When Ge on Si's site next to a vacancy of C in 4H-SiC (P63mc) (on the hexagonal site of Si and the quasi-cubic site of C, net spin 0 μB at charge 0 and 1 μB at charge -1, in a metastable form at charge -1) is calculated with r2SCAN (remark: such energies were too low in their lab check), the vertical photoionisation energy for electron release from charge state -1 is 0.94 eV and the vertical luminescence energy for valence-band hole capture, initial defect charge -1 is 1.67 eV. We ran HSE06 on Sn on In's site next to a vacancy of In in bixbyite In2O3 (Ia-3) (on the In site with 6 O neighbours at a mean 2.18 Å and the In site with 6 O neighbours at a mean 2.19 Å, net spin 1 μB at charge +1 and 0 μB at charge 0) (remark: one charge is never the lowest (negative U); a lower electronic state was found; such energies were too low in their lab check) and found that its vertical photoionisation energy for electron release from charge state 0 is 2.13 eV. When Hf on Y's site in cubic Y2O3 (Ia-3) (on the Y site with 6 O neighbours at a mean 2.28 Å, net spin 0 μB at charge +1 and 1 μB at charge 0, in a metastable form at charge +1) is calculated with DD-r2SCAN (remark: such values missed their lab check), the vertical photoionisation energy for electron release from charge state 0 is 2.32 eV. We ran r2SCAN on a fluorine dopant on an oxygen site (F(O)) in theta-alumina (C2/m, No. 12) (oxygen site having 3 aluminum neighbours, mean distance 1.79 Å, excess of spin-up over spin-down worth 1 μB at charge 0 and 0 μB at charge -1, charge -1 relaxed to a metastable form) (remark: one charge is never the lowest (negative U); such energies were too low in their lab check) and found that its vertical photoionisation energy for electron release from charge state -1 is 2.29 eV and its vertical luminescence energy for valence-band hole capture, initial defect charge -1 is 3.28 eV. We ran HSE06 on the tantalum-hydrogen pair (Ta(Hf)–H(i)) in baddeleyite-type hafnium oxide (net magnetization 1 μB (q = +1), 0 μB (q = 0), metastable geometry for q = +1) (remark: one charge is never the lowest (negative U); a lower electronic state was found; such energies were too low in their lab check) and found that its vertical photoionisation energy for electron release from charge state 0 is 4.97 eV. We ran r2SCAN on a vacancy of O next to interstitial H in HfZrO4 (Pc) (on the O site with 1 Hf + 2 Zr neighbours at a mean 2.11 Å, net spin 0 μB at charge -1 and 1 μB at charge -2, in a metastable form at charge -1) (remark: such energies were too low in their lab check) and found that its vertical photoionisation energy for electron release from charge state -2 is 1.16 eV. We ran HSE06 on B on Si's site next to Ge on Si's site in alpha-quartz SiO2 (P3221) (net spin 1 μB at charge -2 and 0 μB at charge -3, in a metastable form at charge -3) (remark: one charge is never the lowest (negative U); the pair isn't bound at some charges; an unsure charge correction; such energies were too low in their lab check) and found that its vertical photoionisation energy for electron release from charge state -3 is 2.71 eV and its vertical luminescence energy for valence-band hole capture, initial defect charge -3 is 5.11 eV. We ran HSE06 on a scandium dopant on a zirconium site (Sc(Zr)) in monoclinic zirconia (net magnetization 2 μB (q = +1), 1 μB (q = 0), metastable geometry for q = 0) (remark: the same atoms are lower as another defect; the host also self-traps holes; such energies were too low in their lab check) and found that its vertical excitation energy from the VBM to the defect level, initial charge state +1 is 1.59 eV.